First-principles data

## Si-O bond breaking by HF(aq) in SiO2 modeled as a Si(OSiH3)(OH)2-OSiH3 cluster, 2 additional explicit water molecules, 1 M etchant, associative mechanism
ωB97M-V/C-PCM//B3LYP-D4 results
remark: this method missed its lab check
Gibbs energy of activation at 25 °C taken as the largest increase from the reactants or any preceding minimum: 76.9 kJ mol⁻¹
log10 of the per-bond transition state theory rate in s⁻¹ at 25 °C in 1 M etchant: -0.7

## splitting of the germanium–oxygen bond of Ge(OH)3-OSiH3, a cluster mimicking the oxide formed from SiGe, by a water molecule in aqueous solution, alternative associative route rather than the lowest found, in neat water with 3 additional explicit waters
r²SCAN-D4/SMD//B3LYP-D4 results
remark: this method missed its lab check
Gibbs energy of activation at 25 °C taken as the largest increase from the reactants or any preceding minimum: 38.2 kJ mol⁻¹

## OH⁻-induced Si–C bond scission in Si(CH3)3–CH3 (low-k OSG cluster model) in aqueous solution, 1 M etchant, +3 explicit H2O, direct reaction, no adduct formed
r²SCAN-D4/SMD//B3LYP-D4 results
remark: this method missed its lab check; B3LYP-D4 and ωB97M-V disagree, so the saddle may be misplaced
Gibbs energy of activation at 25 °C taken as the largest increase from the reactants or any preceding minimum: 172.6 kJ mol⁻¹
log10 of the per-bond transition state theory rate in s⁻¹ at 25 °C in 1 M etchant: -17.5

## the aqueous cleavage of the Zr-O bond of ZrF3-OZr(OH)3 (a cluster model of ZrO2) by H3PO4, 3 further explicit waters, etchant at 1 mol/L, a path on which the metal first binds the new group
PBE0-D3(BJ)/SMD//B3LYP-D4 results
remark: this method missed its lab check; the metal has fewer neighbors than in many solids, so may react far more easily than its film; the metal may hold too few waters; ωB97M-V's barriers on metals are below measured ones; forms with a further bridge, which can be much lower, were left out
Gibbs energy of activation at 25 °C taken as the largest increase from the reactants or any preceding minimum: 55.1 kJ mol⁻¹
log10 of the per-bond transition state theory rate in s⁻¹ at 25 °C in 1 M etchant: 3.1

## the aqueous cleavage of the Si-C bond of SiF-CH2 at a corner of the cage Si4(CH2)6, whose other corners bear H (a cluster model of SiC) by F⁻, 3 further explicit waters, etchant at 1 mol/L, associative path
ωB97M-V/C-PCM//B3LYP-D4 results
remark: this method missed its lab check
Gibbs energy of activation at 25 °C taken as the largest increase from the reactants or any preceding minimum: 159.1 kJ mol⁻¹
log10 of the per-bond transition state theory rate in s⁻¹ at 25 °C in 1 M etchant: -15.1

## Ge–O scission by H2PO4⁻(aq) in the Ge(OH)3-OSiH3 cluster representing the oxide of SiGe, 3 additional explicit water molecules, 1 M etchant, associative mechanism
PBE0-D3(BJ)/SMD//B3LYP-D4 results
remark: this method missed its lab check
Gibbs energy of activation at 25 °C taken as the largest increase from the reactants or any preceding minimum: 30.1 kJ mol⁻¹
log10 of the per-bond transition state theory rate in s⁻¹ at 25 °C in 1 M etchant: 7.5

## Si–H oxidation in Si(GeH3)2(OH)–H (SiGe cluster model) by H2O2(aq), explicit solvation by 3 extra H2O, etchant conc. 1 M, nonconcerted oxidation, alternate mechanism to the lowest found
LC-ωPBE-D3(BJ)/SMD//B3LYP-D4 results
remark: this method missed its lab check
Gibbs energy of activation at 25 °C taken as the largest increase from the reactants or any preceding minimum: 151.1 kJ mol⁻¹

## attack of aqueous HF on GeH(SiH3)F–H (molecular model of SiGe) with Ge–H bond rupture, 3 additional explicit water molecules, 1 M etchant, associative mechanism
r²SCAN-D4/SMD//B3LYP-D4 results
remark: this method missed its lab check; ωB97M-V's barriers for Ge and SiGe are far above those from measured etch rates
Gibbs energy of activation at 25 °C taken as the largest increase from the reactants or any preceding minimum: 102.8 kJ mol⁻¹
log10 of the per-bond transition state theory rate in s⁻¹ at 25 °C in 1 M etchant: -5.2

## aqueous PO(OH)2-OPO(OH)2 + HF2⁻ reaction (P–O cleavage, cluster model of phosphosilicate glass), 3 additional explicit water molecules, 1 M etchant, associative mechanism
LC-ωPBE-D3(BJ)/SMD//B3LYP-D4 results
remark: this method missed its lab check
Gibbs energy of activation at 25 °C taken as the largest increase from the reactants or any preceding minimum: 89.4 kJ mol⁻¹
log10 of the per-bond transition state theory rate in s⁻¹ at 25 °C in 1 M etchant: -2.9

## aqueous cleavage of the Si-O bond of Si(OH)3-OSO2OH (a cluster model of SiO2 in sulfuric acid) by water (helped by H3PO4), 3 additional explicit water molecules, 1 M etchant, associative pathway, not the lowest path found
r²SCAN-D4/SMD//B3LYP-D4 results
remark: this method missed its lab check
Gibbs energy of activation at 25 °C taken as the largest increase from the reactants or any preceding minimum: 43.0 kJ mol⁻¹

## F⁻-induced Ge–H bond scission in the SiGe model cluster Ge(SiH3)F2–H in water, 3 additional explicit water molecules, 1 M etchant, associative mechanism
PBE0-D3(BJ)/SMD//B3LYP-D4 results
remark: this method missed its lab check; ωB97M-V's barriers for Ge and SiGe are far above those from measured etch rates
Gibbs energy of activation at 25 °C taken as the largest increase from the reactants or any preceding minimum: 131.2 kJ mol⁻¹
log10 of the per-bond transition state theory rate in s⁻¹ at 25 °C in 1 M etchant: -10.2

## the aqueous cleavage of the Si-N bond of Si(NH2)2(OH)-N(SiH3)2 (a cluster model of silicon nitride) by acid hydrolysis with H3O⁺, 3 further explicit waters, etchant at 1 mol/L, associative path
DLPNO-CCSD(T)/CBS//B3LYP-D4 plus ωB97M-V/SMD solvation results
remark: this method missed its lab check; probably overstates the barrier, as another protonated group would leave first; ωB97M-V's Si-N barriers are far below those from measured etch rates
Gibbs energy of activation at 25 °C taken as the largest increase from the reactants or any preceding minimum: 86.4 kJ mol⁻¹
log10 of the per-bond transition state theory rate in s⁻¹ at 25 °C in 1 M etchant: -2.3